| Crystal | Case | Theory | Remark | Highest energy on the proposed pathway, relative to the vapor-phase reactant [eV] |
|---|---|---|---|---|
| loss of one F atom from adsorbed RhF6 to the Rh(111) surface, leaving RhF5* and F*, at an oxygen precoverage of 9.9 atoms per nm² | A = 1.01 nm² | optB88-vdW//rev-vdW-DF2 | the same calculation in rev-vdW-DF2 missed its lab check on clean surfaces' barriers; the barrier may be too high, as the path starts above the reactants' lowest state; the layer rearranges into a higher form than its reference, and a lower one may exist; the search may have missed a lower arrangement of the layer; any barrier to entering the layer is left out; no saddle was found on the path | -1.26 |
| surface step Ir(acac)(CO)2* → Ir(CO)2* + acac* on the iridium (211) surface predosed with 4.4 Al per nm² | 1.82 nm² cell, acac: acetylacetonate | optB88-vdW//rev-vdW-DF2 | the same calculation in rev-vdW-DF2 missed its lab check on clean surfaces' barriers; no saddle, as the path falls straight to the products | -3.88 |
| reaction Mo(CH2CHCH2)Cp(CO)2* → Mo(CH2CHCH2)Cp(CO)* + CO* on Mo(110) precovered with 11.4 H per nm² | A = 1.75 nm² | RPBE//rev-vdW-DF2 | the barrier may be far too high, as the top wasn't joined to the reactant; no saddle, as the path falls straight to the products | 0.26 |
| dissociation of adsorbed MoOCl4 into MoOCl3* and Cl* on Si-terminated Mo3Si(110) bearing 5.9 CH3 per nm² | A = 1.35 nm² | RPBE//rev-vdW-DF2 | the layer rearranges into a higher form than its reference, and a lower one may exist; no saddle, and the path may rise further | 0.77 |